Calculated properties

Formula & Symmetry & Functional & Result & experimental value \\
\hline
Ba4Pt3Si & Amm2 & r2SCAN meta-GGA & density 7.73 g/cm³; energy above competing phases 124 meV/atom; cohesive energy 4.51 eV/atom; states at Fermi level 0.73 per eV per atom & - \\
Ca2HfTe4 & Cmmm & r2SCAN meta-GGA & density 5.25 g/cm³; energy above competing phases 47 meV/atom; cohesive energy 4.29 eV/atom & - \\
Ruddlesden-Popper Sr2TiO4 & I4/mmm, #139 & r2SCAN+rVV10 & density 5.06 g/cm³; energy above competing phases -10 meV/atom; cohesive energy 6.30 eV/atom & density 4.7 g/cm³ \\
B2 PdBe & Pm-3m & GGA-PBE & density 8.47 g/cm³; energy above competing phases -139 meV/atom; cohesive energy 4.30 eV/atom; states at Fermi level 0.49 per eV per atom & density 8.54 g/cm³ (X-ray density) \\
ordered Ga0.5Al0.5Sb & R3m, #160 & r2SCAN+rVV10 & density 4.90 g/cm³; energy above competing phases 3 meV/atom; cohesive energy 3.31 eV/atom & - \\
RbRhAs & P4/nmm, #129 & r2SCAN+rVV10 & density 4.85 g/cm³; energy above competing phases -6 meV/atom; cohesive energy 3.82 eV/atom; states at Fermi level 0.55 per eV per atom & - \\
CuAlGeS4 & I-4, #82 & rev-vdW-DF2 & density 3.46 g/cm³; energy above competing phases -2 meV/atom & CuAlGeS4 (tetragonal): density 3.4 g/cm³ (calculated from lattice parameters, X-ray) \\
PdTeBr2 & P-1, #2 & r2SCAN+rVV10 & density 6.09 g/cm³; energy above competing phases -5 meV/atom; cohesive energy 2.91 eV/atom & - \\
MgCO3 & R32, #155 & r2SCAN meta-GGA & density 2.89 g/cm³; energy above competing phases 83 meV/atom; cohesive energy 5.70 eV/atom & MgCO3 (R-3c): cohesive energy 5.648 eV per atom; MgCO3 (magnesite, R-3c): density 3 g/cm³ (specific gravity) \\
ScOAt & Pmmn, #59 & r2SCAN+D4 & density 6.17 g/cm³; energy above competing phases 37 meV/atom & - \\
PbZr(PO4)2 & I-4m2, #119 & r2SCAN meta-GGA & density 5.51 g/cm³; energy above competing phases 153 meV/atom; cohesive energy 5.68 eV/atom & - \\
ScOCl & Pmmn, #59 & r2SCAN meta-GGA & density 2.76 g/cm³ & - \\
Mg2ScSbO6 & R3 & r2SCAN meta-GGA & density 4.69 g/cm³; energy above competing phases 16 meV/atom; cohesive energy 5.44 eV/atom & - \\
WReB & Ima2 & r2SCAN meta-GGA & density 17.77 g/cm³; cohesive energy 7.50 eV/atom; states at Fermi level 0.479 per eV per atom & - \\
BaZnGeF & P4/nmm, #129 & r2SCAN+rVV10 & density 5.74 g/cm³; energy above competing phases 80 meV/atom; cohesive energy 4.01 eV/atom; states at Fermi level 0.28 per eV per atom & - \\
SrLaTcH6 & P3m1, #156 & r2SCAN meta-GGA & density 5.33 g/cm³; cohesive energy 3.43 eV/atom & - \\
NbRu2Be & Fm-3m, #225 & GGA-PBE & density 9.21 g/cm³; energy above competing phases -59 meV/atom; cohesive energy 6.34 eV/atom; states at Fermi level 0.74 per eV per atom & - \\
Li2CuAs & P63/mmc, #194 & r2SCAN meta-GGA & density 4.28 g/cm³; energy above competing phases -15 meV/atom; cohesive energy 3.07 eV/atom; states at Fermi level 0.08 per eV per atom & - \\
La2GeI2 & R-3m & r2SCAN+rVV10 & density 5.35 g/cm³; energy above competing phases -16 meV/atom; cohesive energy 4.58 eV/atom & - \\
Mg2Rh4TlPb & P4/mmm, #123 & r2SCAN meta-GGA & density 11.16 g/cm³; energy above competing phases -4 meV/atom; cohesive energy 4.11 eV/atom; states at Fermi level 0.18 per eV per atom & - \\
CaCuO3 & Pm-3m, #221 & GGA-PBEsol & density 4.79 g/cm³; states at Fermi level 0.66 per eV per atom & - \\
CuGa2Se3I & Cm, #8 & r2SCAN+rVV10 & density 5.39 g/cm³; energy above competing phases 19 meV/atom; cohesive energy 3.40 eV/atom & - \\
Li3Zn & P-4m2 & r2SCAN meta-GGA & density 2.11 g/cm³; cohesive energy 1.64 eV/atom; states at Fermi level 0.38 per eV per atom & - \\
Ba(BH4)2 & R-3 & r2SCAN meta-GGA & density 2.64 g/cm³; cohesive energy 3.46 eV/atom & - \\